DFT results

Task: estimate the r2SCAN result for monoclinic Sc4CoBi (No. 15).
Answer: net spin moment (with spin-orbit coupling) 0.21 μB per formula unit

Q: What does r2SCAN give for tetragonal Rh2CrSi (No. 139)?
A: The bulk modulus is 232 GPa.